Formula; Theory; Reaction energy [kJ/mol]
the insertion of GaCl into H3Si-OH; r2SCAN (PySCF); 3.80
oxidative addition of the H3Si–SiH2OH bond to B(OH); ωB97M-V (PySCF, basis: jun-cc-pV(Q+d)Z); -179.85
oxidative addition of the H3Si–PH2 bond to InBr; CCSD(T) (PySCF, basis: cc-pV(T+d)Z); 11.44
oxidative addition of the H3C–SiH3 bond to GeH(CH3); MP2 (Psi4); -154.02
the insertion of AlH into H3CH2Si-OH; CCSD(T) (PySCF, basis: cc-pV(T+d)Z); -147.69
oxidative addition of the H3Si–NH2 bond to SiCl2; ωB97M-V (PySCF, def2-TZVPD); -151.11
oxidative addition of the H3Si–SH bond to Al(CH3); CCSD(T) (Psi4, basis: cc-pV(T+d)Z); -174.05
oxidative addition of the H3Si–NH2 bond to AlH; CCSD(T) (Psi4, basis: cc-pV(T+d)Z); -164.44
the insertion of GaH into H3Si-Cl; CCSD(T) (Psi4, basis: cc-pV(T+d)Z); -106.68
oxidative addition of the H3Si–SiH2CH3 bond to CHF; CCSD(T) (Psi4, basis: cc-pV(T+d)Z); -338.79